rev-vdW-DF2 gives solid In2(C2H6NO)2(Me)4 (C2H6NO has SMILES CN(C)[O-]) (hypothetical molecular crystal built by substitution into the Ga analogue's structure, P21/c, 2 f.u. per primitive cell) (remark: this method missed its lab check on differences between like compounds; melting and decomposition are ignored; this method overstates metal-organics' vapor pressures, on average over tenfold; the real compound may be bridged, and far less volatile; this functional's sublimation energies depend on the pseudopotentials) a log10 of the vapor pressure in Pa (25 °C) of -1.0, a log10 of the vapor pressure in Pa (75 °C) of 1.6, a log10 of the vapor pressure in Pa (125 °C) of 3.5 and a sublimation temperature at a vapor pressure of 1 Torr of 360 K.

PBE0-D4//rev-vdW-DF2 predicts that solid Bi(OtBu)3 (molecular crystal, space group P63, 6 formula units per primitive cell) (remark: the same calculation in rev-vdW-DF2 missed its lab check on differences between like compounds; melting and decomposition are ignored; this method overstates metal-organics' vapor pressures, on average over tenfold) has a log10 of the vapor pressure in Pa (25 °C) of -0.9, a log10 of the vapor pressure in Pa (75 °C) of 1.8, a log10 of the vapor pressure in Pa (125 °C) of 3.8, a log10 of the vapor pressure in Pa (175 °C) of 5.3 and a sublimation temperature at a vapor pressure of 1 Torr of 356 K.

rev-vdW-DF2 predicts that solid Sn2(OiPr)2Cl2 (molecular crystal in the P21/c structure, primitive cell of 2 formula units) (remark: this method missed its lab check on differences between like compounds; melting and decomposition are ignored; this method overstates metal-organics' vapor pressures, on average over tenfold; the molecule's bonding changes as it leaves the crystal; this functional's sublimation energies depend on the pseudopotentials) has a log10 of the vapor pressure in Pa (25 °C) of -5.6, a log10 of the vapor pressure in Pa (125 °C) of 0.4, a log10 of the vapor pressure in Pa (175 °C) of 2.4, a log10 of the vapor pressure in Pa (225 °C) of 3.9 and a sublimation temperature at a vapor pressure of 1 Torr of 442 K.

r2SCAN-D4//rev-vdW-DF2 gives Fe(PH₃)(CO)₄(s) (molecular crystal, space group Cc, 2 formula units per primitive cell) (remark: the same calculation in rev-vdW-DF2 missed its lab check on differences between like compounds; melting and decomposition are ignored; this method overstates metal-organics' vapor pressures, on average over tenfold) a log10 of the vapor pressure in Pa (-50 °C) of -1.9, a log10 of the vapor pressure in Pa (0 °C) of 1.3, a log10 of the vapor pressure in Pa (25 °C) of 2.5, a log10 of the vapor pressure in Pa (50 °C) of 3.5 and a sublimation temperature at a vapor pressure of 1 Torr of 290 K.

PBE0-D4//rev-vdW-DF2 predicts that solid Ga(C7H13N2)(Me)2 (C7H13N2 has SMILES CN=C(C)C=C(C)[N-]C) (molecular crystal, space group Pmmn, 2 formula units per primitive cell, hypothetical packing copied from the Al analogue) (remark: the same calculation in rev-vdW-DF2 missed its lab check on differences between like compounds; melting and decomposition are ignored; this method overstates metal-organics' vapor pressures, on average over tenfold) has a log10 of the vapor pressure in Pa (25 °C) of 0.4, a log10 of the vapor pressure in Pa (75 °C) of 2.6, a log10 of the vapor pressure in Pa (125 °C) of 4.3 and a sublimation temperature at a vapor pressure of 1 Torr of 335 K.

PBE0-D4//rev-vdW-DF2 gives solid Sn(C6H11S)4 (C6H11S has SMILES [S-]C1CCCCC1) (molecular crystal in the P42/n structure, primitive cell of 2 formula units) (remark: the same calculation in rev-vdW-DF2 missed its lab check on differences between like compounds; melting and decomposition are ignored; this method overstates metal-organics' vapor pressures, on average over tenfold; a very soft mode may overstate the entropy and pressure) a log10 of the vapor pressure in Pa (25 °C) of -5.1, a log10 of the vapor pressure in Pa (175 °C) of 3.9, a log10 of the vapor pressure in Pa (225 °C) of 5.6, a log10 of the vapor pressure in Pa (275 °C) of 7.0 and a sublimation temperature at a vapor pressure of 1 Torr of 408 K.

r2SCAN+rVV10//rev-vdW-DF2 predicts that solid Mo(C5H4tBu)2Br2 (molecules packed in space group P21212, Z(primitive) = 2) (remark: the same calculation in rev-vdW-DF2 missed its lab check on differences between like compounds; melting and decomposition are ignored) has a log10 of the vapor pressure in Pa (25 °C) of -11.1, a log10 of the vapor pressure in Pa (225 °C) of -0.1, a log10 of the vapor pressure in Pa (275 °C) of 1.4, a log10 of the vapor pressure in Pa (325 °C) of 2.6 and a sublimation temperature at a vapor pressure of 1 Torr of 576 K.

r2SCAN-D4//rev-vdW-DF2 gives solid Ni(C6H14NO)2 (C6H14NO has SMILES CN(C)C(C)(C)C[O-]) (crystal type: molecular, space group: Pbca, formula units per cell: 4) (remark: the same calculation in rev-vdW-DF2 missed its lab check on differences between like compounds; melting and decomposition are ignored; this method overstates metal-organics' vapor pressures, on average over tenfold) a log10 of the vapor pressure in Pa (25 °C) of -3.5, a log10 of the vapor pressure in Pa (125 °C) of 1.5, a log10 of the vapor pressure in Pa (175 °C) of 3.1, a log10 of the vapor pressure in Pa (225 °C) of 4.5 and a sublimation temperature at a vapor pressure of 1 Torr of 416 K.

r2SCAN-D4//rev-vdW-DF2 predicts that solid Sn(S2CNEt2)2(Me)2 (molecular crystal in the C2/c structure, primitive cell of 6 formula units) (remark: the same calculation in rev-vdW-DF2 missed its lab check on differences between like compounds; melting and decomposition are ignored; this method overstates metal-organics' vapor pressures, on average over tenfold) has a log10 of the vapor pressure in Pa (25 °C) of -4.1, a log10 of the vapor pressure in Pa (150 °C) of 2.4, a log10 of the vapor pressure in Pa (200 °C) of 4.1, a log10 of the vapor pressure in Pa (250 °C) of 5.4 and a sublimation temperature at a vapor pressure of 1 Torr of 415 K.

rev-vdW-DF2 gives solid C8H12O8Si (SMILES CC(=O)O[Si](OC(C)=O)(OC(C)=O)OC(C)=O) (molecular crystal, space group P-421c, 2 formula units per primitive cell) (remark: this method missed its lab check on differences between like compounds; melting and decomposition are ignored; this functional's sublimation energies depend on the pseudopotentials) a log10 of the vapor pressure in Pa (25 °C) of -3.2, a log10 of the vapor pressure in Pa (75 °C) of -0.1, a log10 of the vapor pressure in Pa (125 °C) of 2.2, a log10 of the vapor pressure in Pa (175 °C) of 4.0 and a sublimation temperature at a vapor pressure of 1 Torr of 395 K.

r2SCAN+rVV10//rev-vdW-DF2 gives solid TiCl4 (molecular crystal, space group P21/c, 4 formula units per primitive cell) (remark: the same calculation in rev-vdW-DF2 missed its lab check on differences between like compounds; melting and decomposition are ignored) a log10 of the vapor pressure in Pa (-100 °C) of -1.8, a log10 of the vapor pressure in Pa (-50 °C) of 1.6, a log10 of the vapor pressure in Pa (0 °C) of 3.7, a log10 of the vapor pressure in Pa (25 °C) of 4.5 and a sublimation temperature at a vapor pressure of 1 Torr of 233 K.

r2SCAN+rVV10//rev-vdW-DF2 gives Cr(C₆H₆)(CO)₃(s) (molecular crystal in the P21/m structure, primitive cell of 2 formula units) (remark: the same calculation in rev-vdW-DF2 missed its lab check on differences between like compounds; melting and decomposition are ignored) a log10 of the vapor pressure in Pa (25 °C) of -3.0, a log10 of the vapor pressure in Pa (50 °C) of -1.6, a log10 of the vapor pressure in Pa (100 °C) of 0.6, a log10 of the vapor pressure in Pa (150 °C) of 2.3 and a sublimation temperature at a vapor pressure of 1 Torr of 418 K.

rev-vdW-DF2 predicts that solid Y(iPr-guan)3 (molecular crystal in the P-1 structure, primitive cell of 2 formula units) (remark: this method missed its lab check on differences between like compounds; melting and decomposition are ignored; this method overstates metal-organics' vapor pressures, on average over tenfold; this functional's sublimation energies depend on the pseudopotentials) has a log10 of the vapor pressure in Pa (25 °C) of -7.3, a log10 of the vapor pressure in Pa (150 °C) of 0.3, a log10 of the vapor pressure in Pa (200 °C) of 2.2, a log10 of the vapor pressure in Pa (250 °C) of 3.8 and a sublimation temperature at a vapor pressure of 1 Torr of 470 K.

r2SCAN-D4//rev-vdW-DF2 predicts that solid C6H18SSi2 (SMILES C[Si](C)(C)S[Si](C)(C)C) (molecular crystal in the C2/c structure, primitive cell of 2 formula units) (remark: the same calculation in rev-vdW-DF2 missed its lab check on differences between like compounds; melting and decomposition are ignored) has a log10 of the vapor pressure in Pa (-25 °C) of 2.1, a log10 of the vapor pressure in Pa (25 °C) of 4.4, a log10 of the vapor pressure in Pa (75 °C) of 6.0 and a sublimation temperature at a vapor pressure of 1 Torr of 248 K.

PBE0-D4//rev-vdW-DF2 predicts that solid Ti(C7H9N)Br4 (C7H9N has SMILES Cc1cccc(C)n1) (molecular crystal, space group C2, 2 formula units per primitive cell) (remark: the same calculation in rev-vdW-DF2 missed its lab check on differences between like compounds; melting and decomposition are ignored; this method overstates metal-organics' vapor pressures, on average over tenfold) has a log10 of the vapor pressure in Pa (25 °C) of -3.6, a log10 of the vapor pressure in Pa (125 °C) of 1.3, a log10 of the vapor pressure in Pa (175 °C) of 2.9, a log10 of the vapor pressure in Pa (225 °C) of 4.2 and a sublimation temperature at a vapor pressure of 1 Torr of 422 K.

r2SCAN-D4//rev-vdW-DF2 gives solid Al2(C2H7N2)2(Me)4 (C2H7N2 has SMILES CN(C)[NH-]) (hypothetical molecular solid isotypic with the gallium analogue, P-1, Z(primitive) = 1) (remark: the same calculation in rev-vdW-DF2 missed its lab check on differences between like compounds; melting and decomposition are ignored; this method overstates metal-organics' vapor pressures, on average over tenfold; a very soft mode may overstate the entropy and pressure) a log10 of the vapor pressure in Pa (25 °C) of 1.1, a log10 of the vapor pressure in Pa (75 °C) of 3.4, a log10 of the vapor pressure in Pa (125 °C) of 5.2 and a sublimation temperature at a vapor pressure of 1 Torr of 318 K.

PBE0-D4//rev-vdW-DF2 gives solid Dy(iPr-guan)3 (molecular crystal, space group P-1, 2 formula units per primitive cell) (remark: the same calculation in rev-vdW-DF2 missed its lab check on differences between like compounds; melting and decomposition are ignored; this method overstates metal-organics' vapor pressures, on average over tenfold) a log10 of the vapor pressure in Pa (25 °C) of -1.8, a log10 of the vapor pressure in Pa (150 °C) of 4.2, a log10 of the vapor pressure in Pa (200 °C) of 5.7, a log10 of the vapor pressure in Pa (250 °C) of 6.9 and a sublimation temperature at a vapor pressure of 1 Torr of 370 K.

PBE0-D4//rev-vdW-DF2 gives solid C8H18Cl4Si2 (SMILES CC(C)(C)[Si](Cl)(Cl)[Si](Cl)(Cl)C(C)(C)C) (molecular crystal, space group P-1, 1 formula unit per primitive cell) (remark: the same calculation in rev-vdW-DF2 missed its lab check on differences between like compounds; melting and decomposition are ignored) a log10 of the vapor pressure in Pa (25 °C) of 2.0, a log10 of the vapor pressure in Pa (50 °C) of 3.1, a log10 of the vapor pressure in Pa (100 °C) of 4.8, a log10 of the vapor pressure in Pa (150 °C) of 6.1 and a sublimation temperature at a vapor pressure of 1 Torr of 300 K.

r2SCAN+rVV10//rev-vdW-DF2 gives solid Ti(C5H5)(NMe2)2Cl (molecular crystal in the P21/c structure, primitive cell of 4 formula units) (remark: the same calculation in rev-vdW-DF2 missed its lab check on differences between like compounds; melting and decomposition are ignored) a log10 of the vapor pressure in Pa (25 °C) of -1.0, a log10 of the vapor pressure in Pa (75 °C) of 1.4, a log10 of the vapor pressure in Pa (125 °C) of 3.2 and a sublimation temperature at a vapor pressure of 1 Torr of 366 K.

r2SCAN+rVV10//rev-vdW-DF2 gives solid Mo(C5H4tBu)2Cl2 (molecular crystal, space group P21) (remark: the same calculation in rev-vdW-DF2 missed its lab check on differences between like compounds; melting and decomposition are ignored) a log10 of the vapor pressure in Pa (25 °C) of -11.4, a log10 of the vapor pressure in Pa (225 °C) of -0.1, a log10 of the vapor pressure in Pa (275 °C) of 1.4, a log10 of the vapor pressure in Pa (325 °C) of 2.7 and a sublimation temperature at a vapor pressure of 1 Torr of 575 K.

r2SCAN-D4//rev-vdW-DF2 predicts that BCl₃(s) (molecular crystal in the P63/m structure, primitive cell of 2 formula units) (remark: the same calculation in rev-vdW-DF2 missed its lab check on differences between like compounds; melting and decomposition are ignored) has a log10 of the vapor pressure in Pa (-150 °C) of -0.9, a log10 of the vapor pressure in Pa (-100 °C) of 3.2, a log10 of the vapor pressure in Pa (-50 °C) of 5.4, a log10 of the vapor pressure in Pa (25 °C) of 7.3 and a sublimation temperature at a vapor pressure of 1 Torr of 156 K.

r2SCAN-D4//rev-vdW-DF2 gives solid Zr(C6H10NO2)2(OtBu)2 (C6H10NO2 has SMILES CC([O-])=CC(=O)N(C)C) (hypothetical molecular crystal built by substitution into the Ti analogue's structure, C2/c, 2 f.u. per primitive cell) (remark: the same calculation in rev-vdW-DF2 missed its lab check on differences between like compounds; melting and decomposition are ignored; this method overstates metal-organics' vapor pressures, on average over tenfold) a log10 of the vapor pressure in Pa (25 °C) of -2.3, a log10 of the vapor pressure in Pa (75 °C) of 1.2, a log10 of the vapor pressure in Pa (125 °C) of 3.7, a log10 of the vapor pressure in Pa (175 °C) of 5.7 and a sublimation temperature at a vapor pressure of 1 Torr of 365 K.

r2SCAN+rVV10//rev-vdW-DF2 gives solid Ga2(C4H7O3)2(Me)4 (C4H7O3 has SMILES COC(=O)C(C)[O-]) (molecular crystal in the P21/c structure, primitive cell of 2 formula units) (remark: the same calculation in rev-vdW-DF2 missed its lab check on differences between like compounds; melting and decomposition are ignored) a log10 of the vapor pressure in Pa (25 °C) of -5.4, a log10 of the vapor pressure in Pa (75 °C) of -1.9, a log10 of the vapor pressure in Pa (125 °C) of 0.7, a log10 of the vapor pressure in Pa (175 °C) of 2.8 and a sublimation temperature at a vapor pressure of 1 Torr of 431 K.

rev-vdW-DF2 predicts that solid Al2(C5H10N)2H4 (C5H10N has SMILES C1CC[N-]CC1) (molecular crystal, space group P21/c, 2 formula units per primitive cell) (remark: this method missed its lab check on differences between like compounds; melting and decomposition are ignored; this method overstates metal-organics' vapor pressures, on average over tenfold; a very soft mode may overstate the entropy and pressure; this functional's sublimation energies depend on the pseudopotentials) has a log10 of the vapor pressure in Pa (25 °C) of -2.2, a log10 of the vapor pressure in Pa (75 °C) of 0.4, a log10 of the vapor pressure in Pa (125 °C) of 2.4, a log10 of the vapor pressure in Pa (175 °C) of 3.9 and a sublimation temperature at a vapor pressure of 1 Torr of 391 K.

r2SCAN+rVV10//rev-vdW-DF2 predicts that Al₂I₆(s) (molecular crystal in the P21/c structure, primitive cell of 2 formula units) (remark: the same calculation in rev-vdW-DF2 missed its lab check on differences between like compounds; melting and decomposition are ignored; a very soft mode may overstate the entropy and pressure) has a log10 of the vapor pressure in Pa (25 °C) of -2.3, a log10 of the vapor pressure in Pa (125 °C) of 2.3, a log10 of the vapor pressure in Pa (175 °C) of 3.9, a log10 of the vapor pressure in Pa (225 °C) of 5.1 and a sublimation temperature at a vapor pressure of 1 Torr of 392 K.

r2SCAN+rVV10//rev-vdW-DF2 gives solid Ga(C3H9OP)Cl3 (C3H9OP has SMILES CP(C)(C)=O) (molecular crystal, space group Cc, 2 formula units per primitive cell) (remark: the same calculation in rev-vdW-DF2 missed its lab check on differences between like compounds; melting and decomposition are ignored) a log10 of the vapor pressure in Pa (25 °C) of -5.3, a log10 of the vapor pressure in Pa (125 °C) of 0.0, a log10 of the vapor pressure in Pa (175 °C) of 1.7, a log10 of the vapor pressure in Pa (225 °C) of 3.1 and a sublimation temperature at a vapor pressure of 1 Torr of 462 K.

r2SCAN-D4//rev-vdW-DF2 predicts that W(C₂H₄)₂(CO)₄(s) (molecular crystal, space group Aea2, 2 formula units per primitive cell) (remark: the same calculation in rev-vdW-DF2 missed its lab check on differences between like compounds; melting and decomposition are ignored; this method overstates metal-organics' vapor pressures, on average over tenfold) has a log10 of the vapor pressure in Pa (-25 °C) of 0.9, a log10 of the vapor pressure in Pa (25 °C) of 3.3, a log10 of the vapor pressure in Pa (75 °C) of 5.0 and a sublimation temperature at a vapor pressure of 1 Torr of 271 K.

r2SCAN-D4//rev-vdW-DF2 predicts that solid scandium 2,4-pentanedionate (Sc(C5H7O2)3) (molecular crystal, space group Pbca, 8 formula units per primitive cell, hypothetical packing copied from the V analogue) (remark: the same calculation in rev-vdW-DF2 missed its lab check on differences between like compounds; melting and decomposition are ignored; this method overstates metal-organics' vapor pressures, on average over tenfold; a very soft mode may overstate the entropy and pressure) has a log10 of the vapor pressure in Pa (25 °C) of -2.4, a log10 of the vapor pressure in Pa (75 °C) of 0.8, a log10 of the vapor pressure in Pa (125 °C) of 3.2, a log10 of the vapor pressure in Pa (175 °C) of 5.1 and a sublimation temperature at a vapor pressure of 1 Torr of 373 K.

r2SCAN-D4//rev-vdW-DF2 gives solid Ni(C12H28NP2Se)2 (C12H28NP2Se has SMILES CC(C)P(N=P([Se-])(C(C)C)C(C)C)C(C)C) (molecular crystal in the P21/c structure, primitive cell of 2 formula units) (remark: the same calculation in rev-vdW-DF2 missed its lab check on differences between like compounds; melting and decomposition are ignored; this method overstates metal-organics' vapor pressures, on average over tenfold) a log10 of the vapor pressure in Pa (25 °C) of -10.2, a log10 of the vapor pressure in Pa (275 °C) of 3.4, a log10 of the vapor pressure in Pa (325 °C) of 4.7, a log10 of the vapor pressure in Pa (375 °C) of 5.8 and a sublimation temperature at a vapor pressure of 1 Torr of 508 K.

r2SCAN-D4//rev-vdW-DF2 predicts that Ti(C₅H₅)₂Cl₂(s) (hypothetical molecular crystal built by substitution into the Zr analogue's structure, P-1, 4 f.u. per primitive cell) (remark: the same calculation in rev-vdW-DF2 missed its lab check on differences between like compounds; melting and decomposition are ignored; this method overstates metal-organics' vapor pressures, on average over tenfold) has a log10 of the vapor pressure in Pa (25 °C) of -1.9, a log10 of the vapor pressure in Pa (125 °C) of 2.5, a log10 of the vapor pressure in Pa (175 °C) of 3.9, a log10 of the vapor pressure in Pa (225 °C) of 5.0 and a sublimation temperature at a vapor pressure of 1 Torr of 388 K.

rev-vdW-DF2 gives solid In2I6 (molecular crystal, space group P21/c, 2 formula units per primitive cell, hypothetical packing copied from the Ga analogue) (remark: this method missed its lab check on differences between like compounds; melting and decomposition are ignored; the real compound may be bridged, and far less volatile; this functional's sublimation energies depend on the pseudopotentials) a log10 of the vapor pressure in Pa (25 °C) of -5.2, a log10 of the vapor pressure in Pa (150 °C) of 0.6, a log10 of the vapor pressure in Pa (200 °C) of 2.1, a log10 of the vapor pressure in Pa (250 °C) of 3.4 and a sublimation temperature at a vapor pressure of 1 Torr of 473 K.

r2SCAN-D4//rev-vdW-DF2 predicts that solid Nb(NtBu)(NMe2)3 (ordered model of a disordered molecular solid, R-3 symmetry, primitive-cell Z = 2) (remark: the same calculation in rev-vdW-DF2 missed its lab check on differences between like compounds; melting and decomposition are ignored; this method overstates metal-organics' vapor pressures, on average over tenfold) has a log10 of the vapor pressure in Pa (25 °C) of 1.0, a log10 of the vapor pressure in Pa (75 °C) of 3.2, a log10 of the vapor pressure in Pa (125 °C) of 4.8 and a sublimation temperature at a vapor pressure of 1 Torr of 321 K.